DFT results

dangling bond of Si3≡Si• type near the Si(001)/Si₂N₂O interface, 1.0 Å into the Si from interface 2, total charge 0, reaction: Si-H → bare Si + H in a nearby bond by r²SCAN (remark: one path at one site in one model; the same calculation in HSE06 missed its lab check) => Ea,fwd 2.35 eV, activation energy for the reverse reaction, Ea,r 0.53 eV, energy of the final state relative to the initial state 1.82 eV
CH₂CHCHCHCHCHCHCH ring adsorbed on Cu(111) by rev-vdW-DF2 => net Bader charge of the adsorbate -0.41 e, ΔΦ (after minus before adsorption) at one adsorbate per 0.9 nm² -1.05 eV, highest harmonic vibrational frequency of the adsorbate 3032 cm⁻¹
Ge at the Σ5 (310)[001] symmetric tilt grain boundary in bcc Mo, one solute atom per 0.78 nm² by RPBE (remark: only its sign in r2SCAN was checked against measurements) => Δ(2γ_int) per solute atom in the Rice-Wang model, solute in the as-cleaved position (negative = embrittling) -1.47 eV
a-InGaZnO (In:Ga:Zn = 2:1:3), O atom (bonded to 2 In and 1 Zn; 3.09 Å from the defect) at an O vacancy (charge +2; the missing O was bonded to 2 In and 1 Zn; nearest metals Zn at 2.1 Å, In at 2.2 Å, In at 2.3 Å, In at 3.3 Å and Zn at 3.5 Å) by r²SCAN (remark: such values missed their lab check; a learned potential made the glass) => nuclear quadrupole coupling constant C_Q of ¹⁷O 5.39 MHz, electric field gradient asymmetry parameter 0.44